First-principles data

Crystal; Symmetry; Theory; Result; expt.
InGa₂AlO₆; P1̄, triclinic; r2SCAN meta-GGA; "mass per unit volume 5.66 g/cm³; energy above the lowest-energy combination of other phases 42 meV/atom; atomisation energy per atom 5.14 eV atom⁻¹"; -
Fe₆GaB₂; Immm, orthorhombic; r2SCAN meta-GGA; "mass per unit volume 7.58 g/cm³; energy above the lowest-energy combination of other phases 77 meV/atom; atomisation energy per atom 4.93 eV atom⁻¹; DOS at the Fermi level 0.47 per eV per atom"; -
Sc2AsSe; P63/mmc; r2SCAN meta-GGA; "mass per unit volume 4.91 g/cm³; energy above the lowest-energy combination of other phases -12 meV/atom; atomisation energy per atom 5.13 eV atom⁻¹; DOS at the Fermi level 0.53 per eV per atom"; -
Nd₄Cu₂O₇; C2/m, monoclinic; r2SCAN meta-GGA; "mass per unit volume 7.04 g/cm³; energy above the lowest-energy combination of other phases 38 meV/atom"; -
DyWB4; Pbam; HSE06 hybrid DFT; "mass per unit volume 10.28 g/cm³; energy above the lowest-energy combination of other phases -57 meV/atom"; -
Cd(VO)₂(PO₄)₂; P2₁/c, monoclinic; r²SCAN+U; "mass per unit volume 4.08 g/cm³; energy above the lowest-energy combination of other phases -8 meV/atom"; -
TiW₁₅Rh₄₈; Fmm2, orthorhombic; r2SCAN meta-GGA; "mass per unit volume 14.32 g/cm³; energy above the lowest-energy combination of other phases -4 meV/atom; atomisation energy per atom 6.33 eV atom⁻¹; DOS at the Fermi level 0.72 per eV per atom"; -
AuMo₇Se₁₆; P1, triclinic; r²SCAN+rVV10; "mass per unit volume 6.96 g/cm³; energy above the lowest-energy combination of other phases 132 meV/atom; atomisation energy per atom 4.25 eV atom⁻¹"; -
distrontium silicate (Sr₂SiO₄); Pnma, orthorhombic; r2SCAN meta-GGA; "mass per unit volume 3.96 g/cm³; energy above the lowest-energy combination of other phases 53 meV/atom; atomisation energy per atom 6.05 eV atom⁻¹"; density = 4.5 g/cm³ (orthorhombic, 298 K)
beryllium monoxide (BeO); P4₂/mnm, tetragonal; r2SCAN meta-GGA; "mass per unit volume 2.91 g/cm³; energy above the lowest-energy combination of other phases 15 meV/atom; atomisation energy per atom 6.26 eV atom⁻¹"; "density = 2.69 g/cm³ (β, tetragonal, theoretical density, high-temperature phase); BeO (P63mc): cohesive energy = 6.12 eV per atom (heats of formation)"
Sc₄SeS₃; Cmmm, orthorhombic; r²SCAN+rVV10; "mass per unit volume 4.05 g/cm³; energy above the lowest-energy combination of other phases 32 meV/atom; atomisation energy per atom 5.68 eV atom⁻¹; DOS at the Fermi level 0.46 per eV per atom"; -
BiSnSe2I; Pnma; r²SCAN+rVV10; "mass per unit volume 6.30 g/cm³; energy above the lowest-energy combination of other phases 31 meV/atom; atomisation energy per atom 3.03 eV atom⁻¹"; -
La₄Bi₂Te; I4̄2d, tetragonal; r²SCAN+rVV10; "mass per unit volume 7.88 g/cm³; energy above the lowest-energy combination of other phases 47 meV/atom; atomisation energy per atom 4.77 eV atom⁻¹; DOS at the Fermi level 0.99 per eV per atom"; -
GeSiO₄; I4̄, tetragonal; r2SCAN meta-GGA; "mass per unit volume 2.98 g/cm³; energy above the lowest-energy combination of other phases 50 meV/atom; atomisation energy per atom 5.69 eV atom⁻¹"; -
Sc₁₆MnAl₄₇; I4/mmm, tetragonal; r2SCAN meta-GGA; "mass per unit volume 3.10 g/cm³; energy above the lowest-energy combination of other phases 5 meV/atom; atomisation energy per atom 4.17 eV atom⁻¹; DOS at the Fermi level 0.32 per eV per atom"; -
spinel zinc indate; -; r2SCAN meta-GGA; "mass per unit volume 6.71 g/cm³; energy above the lowest-energy combination of other phases 33 meV/atom; atomisation energy per atom 4.28 eV atom⁻¹"; -